Calculated properties

Compound  Symmetry  Method  Result
tetragonal Zn₄CuPt₃Sr₂  P4̄m2  r²SCAN  L* value 83; colour parameter a* -1; b* (CIELAB color) 11; CIELAB chroma 11
Mg4Zn5  I4/mmm  r²SCAN  ε_1 at 633 nm -34; optical dielectric constant (imaginary part, 633 nm) 22